Simulation summary

At the r²SCAN shifted to the HSE06 gap level, olivine-type Mg2SiS4 in Pnma shows a threshold energy for direct absorption of 1 per micrometer of 4.81 eV, a calculated E_onset − E_g of 0.78 eV, a threshold energy for direct absorption of 10 per micrometer of 5.24 eV, a direct absorption coefficient at 589 nm of 0.00 per μm and an ideal solar cell efficiency for a 0.5 μm thick absorber with direct absorption only of 0.0 %.

At the r²SCAN + spin-orbit coupling level, Ta2Co3Ru in P63/mmc shows a magnetocrystalline anisotropy K of -4.36 MJ/m³ and an anisotropy energy E_ani of -0.72 meV per magnetic atom.